{"formula": "SnC", "sg": "P63mc", "case": "N substituting for C (site 2 of 3), 1 in 24", "xc": "DFT-r2SCAN", "cell parameter a [Å]": 3.571, "lattice parameter c [Å]": 17.50, "mean dopant–neighbour distance over the 4 closest atoms [Å]": 2.207, "change in average atomic volume [%]": 0.271}